Co$_2$PO$_4$Cl (space group C2/c, monoclinic) was studied in r²SCAN+U, where its effective valence band density of states (300 K) equals 1.4e+20 cm^-3, its ΔE to next VB (same spin) equals 0.04 eV and its ΔE to VB top of opposite spin equals 0.09 eV. Within r²SCAN, SnGaV$_4$C$_2$ (space group P-6m2, hexagonal) is found to have a stiffness matrix element C$_{11}$ of 304 GPa, a stiffness matrix element C$_{12}$ of 91.8 GPa, a stiffness matrix element C$_{13}$ of 106 GPa, a stiffness matrix element C$_{33}$ of 272 GPa and a stiffness matrix element C$_{44}$ of 117 GPa. In$_5$Ag$_{13}$ (space group Pm, monoclinic) was studied in r²SCAN, where its mean atoms-in-molecules (AIM) basin volume for Ag equals 18.7 Å³ and its mean atoms-in-molecules (AIM) basin volume for In equals 18.9 Å³. Al$_4$CuLa$_3$ (space group Pmmn, orthorhombic) was studied in r²SCAN, where its imaginary dielectric function ε$_2$ (interband only) at 3 eV equals 10 and its imaginary dielectric function ε$_2$ (interband only) at 5 eV equals 7.9.